Simulation summary

We ran DFT (r2SCAN) on RuCrP2 (Pmc21) and found that its N(E) within ~0.2 eV of EF is 0.691 states/eV per atom.
When a RuB(10-10) slab (P63/mmc) (12.3 Å thick layer) is calculated with DFT (PBEsol), the N(E) within ~0.2 eV of EF is 0.411 states/eV per atom.
We ran DFT (PBEsol) on a MgRhCuSn(1 1 0) slab (F-43m) (4.4 Å thick layer) (remark: doubtful) and found that its N(E) within ~0.2 eV of EF is 0.586 states/eV per atom.
When Pt8Al (I4/mmm) is calculated with SG4, the N(E) within ~0.2 eV of EF is 0.915 states/eV per atom.
When a (110) film of TiRu (about 9 Å thick, with Al for the outermost Ti) is calculated with WC, the N(E) within ~0.2 eV of EF is 0.617 states/eV per atom.
We ran vdW-DF2 on Ru2Ir3Co2 (C2/m) and found that its N(E) within ~0.2 eV of EF is 1.243 states/eV per atom, its spin polarization near the Fermi level is -5.36 % and its maximum spin magnetic moment on a single atom is 1.280 Bohr magnetons.
When an ordered NiGa0.8Al0.2(1 1 0) slab (P4/mmm) (8.2 Å thick layer) is calculated with hybrid DFT (HSE06) (remark: doubtful), the N(E) within ~0.2 eV of EF is 0.395 states/eV per atom.
We ran DFT-LDA on FeNiSe4 (C2/m) and found that its N(E) within ~0.2 eV of EF is 0.783 states/eV per atom, its spin polarization near the Fermi level is -42.08 % and its maximum spin magnetic moment on a single atom is 1.216 Bohr magnetons.
When the (110) surface of TiTa2NbC4 (P4/mmm) (4.4 Å film) is calculated with DFT (PBEsol), the N(E) within ~0.2 eV of EF is 0.418 states/eV per atom.
We ran r2SCAN+SOC on an AuBi(1 1 0) slab (Fm-3m) (18.6 Å thick layer) and found that its N(E) within ~0.2 eV of EF is 0.489 states/eV per atom.
When a Sc2GeSe(10-10) slab (R-3m) (4.4 Å thick layer) is calculated with DFT (r2SCAN), the N(E) within ~0.2 eV of EF is 0.472 states/eV per atom.
We ran DFT (PBEsol) on the (001) surface of YCo4Sn6 (I-42m) (13.9 Å film) and found that its N(E) within ~0.2 eV of EF is 0.635 states/eV per atom.